formula, symmetry, case, theory, remark, E_surf [J m-2]
MgTi4N5(001) surface, Immm, 14.9 Å thick, BEEF-vdW, doubtful: it includes the strain energy of another functional's geometry, 2.87